According to r2SCAN+rVV10, Ag substituting for Mn in MnGa2Se4 (space group I-4) (1 in 5) has a net μ_spin per cell of 19 μ_B and a maximum local spin moment of 4.381 μ_B.